First-principles data

## Ba$_{4}$Sr$_{8}$Ca$_{4}$LaAsS$_{16}$ in I4/m, neutral missing S atom (v$_{\mathrm{S}}$), S-rich conditions
r2SCAN+rVV10 results
formation energy: 5.2 eV

## NiAlIO$_{6}$ in P4$_{2}$nm, neutral missing Al atom (v$_{\mathrm{Al}}$), Al-rich conditions
r2SCAN results
formation energy: 11.5 eV

## LiB$_{3}$N in P$\bar{3}$m1, neutral missing N atom (v$_{\mathrm{N}}$), N-rich conditions
r2SCAN results
formation energy: 4.8 eV

## TlYO$_{3}$ in Ibca, neutral missing O atom (v$_{\mathrm{O}}$), O-rich conditions
HSE06 results
formation energy: 2.7 eV